First-principles data

ordered Ba0.5Ca0.5As (space group P-6m2)
functional: vdW-DF3-opt1
bulk modulus B: 44 GPa

MgAl2HfO6 (space group R3)
functional: mBEEF
remark: doubtful
direction-averaged hole mass mh (harmonic mean): 2.647 m₀

SrSnN (space group P4/nmm)
functional: optB88-vdW
mean atomic volume: 22.1 Å^3/atom

Hf2SnS3Se3 (space group P3m1)
functional: HSE06+D3(BJ)
mean atomic volume: 22.4 Å^3/atom